First-principles data

compound; symmetry; system; theory; result
α-Pt2Si; -; (1 0 0)-oriented surface, slab thickness = 9.8 Å; DFT-PBEsol; N(E) within ~0.2 eV of EF 0.420 states/eV per atom
Si4C3Ge; Pmm2; -; DFT-r2SCAN; "unit-cell edge length a 3.155 angstrom; cell parameter along the b axis 6.712 angstrom; unit cell dimension c 4.663 angstrom"
rock-salt SrO; Fm-3m; (001) surface, 7.8 Å film; DFT-PBE; IP 3.60 eV
Cs2SiF6; Fm-3m; (1 1 0)-oriented surface, slab thickness = 9.4 Å; DFT-PBE; computed smallest direct gap 6.815 eV
BaSnHf2O6; Amm2; -; DFT-PBE; computed E_gap 3.49 eV
Sn2Si2GeC3; Cm; -; DFT-PBE; "theoretical density 5.157 g/cm^3; nearest-neighbor distance averaged over all atoms 1.926 angstrom; unit-cell edge length a 13.30 angstrom; cell parameter along the b axis 3.298 angstrom; unit cell dimension c 6.354 angstrom; interaxial angle β in the conventional cell 111.6 degrees"
Ti2VN3; I4/mmm; iron substituting for vanadium, 1 of 5 replaced; DFT-r2SCAN; "unit-cell edge length a 2.983 angstrom; unit cell dimension c 12.66 angstrom; mean dopant–neighbour distance over the 6 closest atoms 2.136 angstrom; volumetric strain based on volume per atom 1.499 %"
NaLaCd4P4; P2/m; (1 0 0)-oriented surface, slab thickness = 14.0 Å; DFT (LDA); IP 4.55 eV